First-principles data

We ran LC-ωPBE-D3(BJ)/SMD//B3LYP-D4 with no outer waters on the aqueous conversion of [Ga(HO2)2(H2O)4]⁺ (octahedral, singlet, ligand bound by 2 O, protonated at O ×2) to [Ga(HO2)2(H2O)3]⁺ (trigonal bipyramidal, singlet, ligand bound by 2 O, protonated at O ×2) (balanced by liquid water; ligand, in any protonation state: peroxide) (remark: not checked against measurements) and found that its Gibbs energy change under standard-state conditions at 25 °C is 10.3 kJ mol⁻¹.
We ran LC-ωPBE-D3(BJ)/SMD//B3LYP-D4 with no outer waters on the aqueous conversion of [Bi(C4H4O6)(H2O)5]⁺ (distorted pentagonal bipyramidal, singlet, ligand bound by 1 alcohol O and 1 carboxyl O, protonated at alcohol O and carboxyl O) to [Bi(C4H4O6)(H2O)2]⁺ (square pyramidal, singlet, ligand bound by 1 alcohol O, 1 alcohol OH and 1 carboxyl O, protonated at carboxyl O and coordinated alcohol O) (balanced by liquid water; ligand, in any protonation state: L-tartrate) (remark: not checked against measurements) and found that its Gibbs energy change under standard-state conditions at 25 °C is -3.1 kJ mol⁻¹.
We ran r2SCAN-D4/SMD//B3LYP-D4 with no outer waters on the aqueous conversion of [Ni(C2H6O2)(H2O)4]²⁺ (octahedral, triplet, ligand bound by 2 alcohol OH, protonated at coordinated alcohol O ×2) to [Ni(C2H6O2)(H2O)5]²⁺ (octahedral, triplet, ligand bound by 1 alcohol OH, protonated at alcohol O and coordinated alcohol O) (balanced by liquid water; ligand, in any protonation state: ethylene glycol) (remark: not checked against measurements) and found that its Gibbs energy change under standard-state conditions at 25 °C is 6.2 kJ mol⁻¹.
We ran ωB97M-V/SMD//B3LYP-D4 with no outer waters on the aqueous conversion of [Al(C6H4O2)(H2O)4]⁺ (octahedral, singlet, ligand bound by 2 phenolic O) to [Al(C6H5O2)(OH)(H2O)4]⁺ (octahedral, singlet, ligand bound by 1 phenolic O, protonated at phenolic O) (balanced by liquid water; ligand, in any protonation state: catecholate) (remark: not checked against measurements) and found that its Gibbs energy change under standard-state conditions at 25 °C is 32.5 kJ mol⁻¹.
When the aqueous conversion of [Pb(NO3)(H2O)4]⁺ (roughly square pyramidal, singlet, ligand bound by 1 O) to [Pb(NO3)(H2O)4]⁺ (pentagonal pyramidal, singlet, ligand bound by 2 O) (ligand, in any protonation state: nitrate) is calculated with LC-ωPBE-D3(BJ)/SMD//B3LYP-D4 with no outer waters (remark: not checked against measurements), the Gibbs energy change under standard-state conditions at 25 °C is -11.4 kJ mol⁻¹.
When the aqueous conversion of [SiF2(OH)2(H2O)] (trigonal bipyramidal, singlet) to [SiF2(OH)2] (tetrahedral, singlet) (equation balanced using liquid H2O) is calculated with ωB97M-V/SMD//B3LYP-D4 with 12 explicit outer waters and a learned potential's vibrations (remark: not checked against measurements; unsure by about 10 kJ/mol), the Gibbs energy change under standard-state conditions at 25 °C is 7.0 kJ mol⁻¹.
When the aqueous conversion of [Ni(C7H3NO4)(H2O)3] (octahedral, triplet, ligand bound by 2 carboxyl O and 1 ring N) to [Ni(C7H3NO4)(H2O)4] (octahedral, triplet, ligand bound by 1 carboxyl O and 1 ring N) (balanced by liquid water; ligand, in any protonation state: dipicolinate) is calculated with r2SCAN-D4/SMD//B3LYP-D4 with no outer waters (remark: not checked against measurements), the Gibbs energy change under standard-state conditions at 25 °C is 17.0 kJ mol⁻¹.
We ran LC-ωPBE-D3(BJ)/SMD//B3LYP-D4 with no outer waters on the aqueous conversion of [CdCl(H2O)5]⁺ (octahedral, singlet) to [CdCl(H2O)6]⁺ (pentagonal bipyramidal, singlet) (equation balanced using liquid H2O) (remark: not checked against measurements) and found that its Gibbs energy change under standard-state conditions at 25 °C is 21.2 kJ mol⁻¹.
When the aqueous conversion of [Ce(HO2)(H2O)6]²⁺ (distorted square antiprismatic, doublet, ligand bound by 1 O and 1 OH, protonated at coordinated O) to [Ce(HO2)(H2O)5]²⁺ (capped trigonal prismatic, doublet, ligand bound by 1 O and 1 OH, protonated at coordinated O) (balanced by liquid water; ligand, in any protonation state: peroxide) is calculated with r2SCAN-D4/SMD//B3LYP-D4 with no outer waters (remark: not checked against measurements; Ce's f orbital was held fixed, which can move it by several kJ/mol), the Gibbs energy change under standard-state conditions at 25 °C is 14.4 kJ mol⁻¹.
We ran ωB97M-V/SMD//B3LYP-D4 with no outer waters on the aqueous conversion of [HfF3(OH)(H2O)2] (octahedral, singlet) to [HfF3(OH)(H2O)4] (dodecahedral, singlet) (equation balanced using liquid H2O) (remark: not checked against measurements) and found that its Gibbs energy change under standard-state conditions at 25 °C is 34.1 kJ mol⁻¹.
We ran PBE0-D3(BJ)/SMD//B3LYP-D4 with no outer waters on the aqueous conversion of [Al(C6H6O7)(H2O)3]⁺ (octahedral, singlet, ligand bound by 1 alcohol OH and 2 carboxyl O, protonated at carboxyl O and coordinated alcohol O) to [Al(C6H6O7)(H2O)4]⁺ (octahedral, singlet, ligand bound by 1 alcohol O and 1 carboxyl O, protonated at carboxyl O ×2) (balanced by liquid water; ligand, in any protonation state: citrate) (remark: not checked against measurements) and found that its Gibbs energy change under standard-state conditions at 25 °C is 15.9 kJ mol⁻¹.
When the aqueous conversion of [Ni(NO3)2(H2O)4] (octahedral, triplet, ligand bound by 2 O) to [Ni(NO3)2(H2O)3] (octahedral, triplet, ligand bound by 3 O) (balanced by liquid water; ligand, in any protonation state: nitrate) is calculated with r2SCAN-D4/SMD//B3LYP-D4 with no outer waters (remark: not checked against measurements), the Gibbs energy change under standard-state conditions at 25 °C is 3.6 kJ mol⁻¹.
We ran LC-ωPBE-D3(BJ)/SMD//B3LYP-D4 with no outer waters on the aqueous conversion of [Hf(HPO4)(OH)3(H2O)2]⁻ (distorted octahedral, singlet, ligand bound by 1 phosphoryl O, protonated at phosphoryl O) to [Hf(HPO4)(OH)3(H2O)]⁻ (octahedral, singlet, ligand bound by 2 phosphoryl O, protonated at phosphoryl O) (balanced by liquid water; ligand, in any protonation state: phosphate) (remark: not checked against measurements) and found that its Gibbs energy change under standard-state conditions at 25 °C is 2.1 kJ mol⁻¹.
We ran LC-ωPBE-D3(BJ)/SMD//B3LYP-D4 with no outer waters on the aqueous conversion of [RuF(H2O)5]³⁺ (octahedral, triplet) to [RuF(H2O)5]³⁺ (octahedral, singlet) (remark: not checked against measurements) and found that its Gibbs energy change under standard-state conditions at 25 °C is 84.5 kJ mol⁻¹.
We ran LC-ωPBE-D3(BJ)/SMD//B3LYP-D4 with no outer waters on the aqueous conversion of [WO2(C6H4O2)(OH)(H2O)]⁻ (distorted octahedral, singlet, ligand bound by 2 phenolic O) to [WO2(C6H4O2)(OH)]⁻ (trigonal bipyramidal, singlet, ligand bound by 2 phenolic O) (balanced by liquid water; ligand, in any protonation state: catecholate) (remark: not checked against measurements) and found that its Gibbs energy change under standard-state conditions at 25 °C is -6.6 kJ mol⁻¹.
We ran LC-ωPBE-D3(BJ)/SMD//B3LYP-D4 with no outer waters on the aqueous conversion of [MoF(OH)3(H2O)2] (distorted octahedral, triplet) to [MoOF(OH)(H2O)2] (square pyramidal, singlet) (equation balanced using liquid H2O) (remark: not checked against measurements) and found that its Gibbs energy change under standard-state conditions at 25 °C is 38.4 kJ mol⁻¹.
We ran LC-ωPBE-D3(BJ)/SMD//B3LYP-D4 with no outer waters on the aqueous conversion of [Zr(C3H2O4)(OH)3(H2O)]⁻ (distorted octahedral, singlet, ligand bound by 2 carboxyl O) to [Zr(C3H2O4)(OH)3(H2O)2]⁻ (octahedral, singlet, ligand bound by 1 carboxyl O) (balanced by liquid water; ligand, in any protonation state: malonate) (remark: not checked against measurements) and found that its Gibbs energy change under standard-state conditions at 25 °C is 24.9 kJ mol⁻¹.
We ran PBE0-D3(BJ)/SMD//B3LYP-D4 with no outer waters on the aqueous conversion of [Hf(HPO4)(OH)4(H2O)]²⁻ (octahedral, singlet, ligand bound by 1 phosphoryl O, protonated at phosphoryl O) to [Hf(H2PO4)(OH)5]²⁻ (octahedral, singlet, ligand bound by 1 phosphoryl O, protonated at phosphoryl O ×2) (balanced by liquid water; ligand, in any protonation state: phosphate) (remark: not checked against measurements) and found that its Gibbs energy change under standard-state conditions at 25 °C is 8.8 kJ mol⁻¹.
We ran ωB97M-V/SMD//B3LYP-D4 with 12 explicit outer waters and a learned potential's vibrations on the aqueous conversion of [Hg(C2H7NO)(H2O)3]²⁺ (square pyramidal, singlet, ligand bound by 1 alcohol OH and 1 amine N, protonated at coordinated alcohol O) to [Hg(C2H7NO)(H2O)3]²⁺ (seesaw, singlet, ligand bound by 1 amine N, protonated at alcohol O) (ligand, in any protonation state: ethanolamine) (remark: not checked against measurements; unsure by about 10 kJ/mol) and found that its Gibbs energy change under standard-state conditions at 25 °C is 13.0 kJ mol⁻¹.
We ran ωB97M-V/SMD//B3LYP-D4 with 12 explicit outer waters and a learned potential's vibrations on the aqueous conversion of [Cu(C2O4)(OH)(H2O)2]⁻ (square pyramidal, doublet, ligand bound by 2 carboxyl O) to [Cu(C2O4)(OH)(H2O)3]⁻ (octahedral, doublet, ligand bound by 2 carboxyl O) (balanced by liquid water; ligand, in any protonation state: oxalate) (remark: not checked against measurements; unsure by about 10 kJ/mol) and found that its Gibbs energy change under standard-state conditions at 25 °C is 2.0 kJ mol⁻¹.
We ran r2SCAN-D4/SMD//B3LYP-D4 with no outer waters on the aqueous conversion of [CeCl2(OH)(H2O)5] (dodecahedral, doublet) to [CeCl2(OH)(H2O)3] (octahedral, doublet) (equation balanced using liquid H2O) (remark: not checked against measurements; Ce's f orbital was held fixed, which can move it by several kJ/mol) and found that its Gibbs energy change under standard-state conditions at 25 °C is 7.9 kJ mol⁻¹.
We ran LC-ωPBE-D3(BJ)/SMD//B3LYP-D4 with no outer waters on the aqueous conversion of [Hf(NO3)(OH)3(H2O)3] (capped octahedral, singlet, ligand bound by 1 O) to [Hf(NO3)(OH)3(H2O)] (octahedral, singlet, ligand bound by 2 O) (balanced by liquid water; ligand, in any protonation state: nitrate) (remark: not checked against measurements) and found that its Gibbs energy change under standard-state conditions at 25 °C is -25.6 kJ mol⁻¹.
We ran ωB97M-V/SMD//B3LYP-D4 with no outer waters on the aqueous conversion of [Zr(NH2O)(OH)3(H2O)2] (distorted pentagonal bipyramidal, singlet, ligand bound by 1 O on N and 1 amine N) to [Zr(NH2OH)(OH)4] (trigonal bipyramidal, singlet, ligand bound by 1 O on N, protonated at amine N) (balanced by liquid water; ligand, in any protonation state: hydroxylamine) (remark: not checked against measurements) and found that its Gibbs energy change under standard-state conditions at 25 °C is 5.1 kJ mol⁻¹.
When the aqueous conversion of [Cu(C2H7NO)(OH)(H2O)2]⁺ (square pyramidal, doublet, ligand bound by 1 alcohol OH and 1 amine N, protonated at coordinated alcohol O) to [Cu(C2H6NO)(H2O)3]⁺ (square pyramidal, doublet, ligand bound by 1 alcohol O and 1 amine N) (balanced by liquid water; ligand, in any protonation state: ethanolamine) is calculated with r2SCAN-D4/SMD//B3LYP-D4 with no outer waters (remark: not checked against measurements), the Gibbs energy change under standard-state conditions at 25 °C is -7.1 kJ mol⁻¹.